First-principles data

When the aqueous cleavage of the Si-N bond of Si(NH2)3-NHSi(CH3)3 (a cluster model of SiCN) by acid hydrolysis with H3O⁺ (3 further explicit waters, etchant at 1 mol/L, associative path) is calculated with ωB97M-V/C-PCM//B3LYP-D4 (remark: this method missed its lab check; the vibrations don't confirm a saddle), the G(TS6, Si-N breaking) − G(separated reactants) at 25 °C is -42.6 kJ/mol.